PBEsol on HSE06 geometries predicts that a technetium dopant on an aluminum site in α-Al2O3 (space group R-3c) (charge +2, spin 1, about C1 symmetry, nucleus: Al with 6 O at 1.84 to 1.96 Å, 3.32 Å from the atom with the most spin) has a ²⁷Al nuclear quadrupole coupling constant (NQCC) of -2.10 MHz and a Voronoi spin population of the atom of 0.007 electrons.

r2SCAN on HSE06 geometries predicts that a pair made of a boron dopant on an aluminum site and a native nitrogen interstitial in wurtzite AlN (charge +2, spin 1/2, about Cs symmetry, nucleus: Al with 4 N at 1.85 to 1.90 Å, 2.6 Å from the atom with the most spin) has a ²⁷Al nuclear quadrupole coupling constant (NQCC) of 7.08 MHz and a Voronoi spin population of the atom of 0.004 electrons.